First-principles data

Crystal; Symmetry; Case; Functional; Remark; Result
MgAl2O4; I4_1/amd; -; DD-PBE0; -; "calculated widest gap in the density of states around EF 8.707 eV; calculated occupied-unoccupied gap 8.707 eV"
Ta5Nb4Pd; P4/mmm; (101) surface, 12.8 Å film; rev-vdW-DF2; doubtful: it includes the strain energy of another functional's geometry; γ_surf 2.79 J m-2
Co9PdB4P2; C2/m; pair in the far arrangement; DFT (r2SCAN); -; "electronic density of states near the Fermi level (within about 0.4 eV) 0.574 states/eV per atom; spin polarization near EF -33.46 %; total spin magnetic moment of the cell 19.34 μB; highest spin moment of any atom 1.127 μB; energy of the pair relative to the two isolated defects -0.237 eV"
FrSeO2F; P2_1/m; -; BEEF-vdW; doubtful; orientationally averaged effective hole mass (harmonic average) 4.895 m_e